Simulation summary

[HSE06] O₆Sc₂W [P321, trigonal]: computed minimum direct band gap = 4.67 eV, computed electronic band gap E_g with SOC included = 4.50 eV
[r2SCAN] Ni2SbAs [Pmmn]: net magnetization = 0.00 Bohr magnetons per atom
[r²SCAN+rVV10] Ba₂BiSn₂ [Cmmm, orthorhombic], (061) face (remark: perhaps lowered by a distortion): surface energy γ = 0.50 J/m²
[r2SCAN] La3Si2 [R-3]: volume per atom = 29.8 Å^3/atom